{"formula": "polar orthorhombic (Pca21) ZrO2 with Sc on 12.5% of the cation sites and compensating vacancies on 3.12% of the O sites", "case": "(001) film at 0% biaxial strain, one quasi-random Zr28Sc4O62 cell, lowest unconstrained path found for polarization reversal in 32 formula units", "xc": "HSE06 on r²SCAN+rVV10 geometries", "calculated energy gap (at the transition state) [eV]": 5.38}
{"formula": "zircon-type HfSiO4", "case": "F on the O site adjacent to Y on the Hf site (FO–YHf), charge -1, spin 1/2, about Cs symmetry, nucleus: Si with 4 O at 1.64 to 1.68 Å, 2.89 Å from the atom with the most spin", "xc": "PBEsol on HSE06 geometries", "remark": "this charge is never the stable one", "spin-up minus spin-down electron count in the atom's Voronoi cell [electrons]": 0.111}
{"formula": "non-crystalline In-Ga oxide of metal composition In:Ga = 1:1", "case": "In atom (with a share of the trapped electrons; neighbours O at 2.13, 2.19 and 2.28 Å; nearest metal Ga at 3.42 Å; 2.4 Å from the defect) at interstitial H (charge -1; as a hydroxyl; nearest metals In at 2.4 Å, Ga at 2.4 Å, Ga at 2.5 Å, Ga at 2.8 Å and Ga at 3.1 Å)", "xc": "r²SCAN", "remark": "not checked against measurements; a learned potential made the glass; it may ionize in a larger cell; metals trap two of the electrons, and in HSE06 such forms are almost never as stable as charge +1; without the cell's charged background, about 0.2 eV higher per unit of positive charge; with the core hole its sign may differ", "initial-state In 1s binding energy relative to the average for indium in the defect-free film [eV]": -0.19, "change in the atom's initial-state In 1s binding energy on introducing the defect [eV]": -0.93}
{"formula": "bare Cu(111)", "case": "C atom (bonded to O and Co; one of 2 alike) of intact adsorbed dicobalt hexacarbonyl tert-butylacetylene, coverage 0.67 per nm²", "xc": "r²SCAN ΔSCF on r²SCAN+rVV10 geometries", "remark": "not checked against measurements; partly dissociated, with a bond stretched by over 18%", "core-level C 1s binding-energy shift (relative to C bonded to O and Co in gaseous CCTBA, a mean over 6 such atoms, after adding the adsorbate-free surface's work function) [eV]": -2.24, "initial-state part of the C 1s shift (relative to C bonded to O and Co in gaseous CCTBA, a mean over 6 such atoms, after adding the adsorbate-free surface's work function) [eV]": -0.04, "final-state (screening) part of the C 1s shift (relative to C bonded to O and Co in gaseous CCTBA, a mean over 6 such atoms, after adding the adsorbate-free surface's work function) [eV]": -2.20}